{"compound": "VSn2TaSe8", "space_group": "P2/m, #10", "system": "Te_Se center (next to 1 Sn and 2 Ta), 1-in-16 replacement", "method": "DFT-LDA", "density of states within about 0.4 eV of the Fermi energy [states/eV per atom]": 0.510}
{"compound": "CdHg2Zn2S5", "space_group": "R3m", "system": "(11-20) surface, 6.0 Å film", "method": "HSE", "surface energy γ [J m⁻²]": 0.3}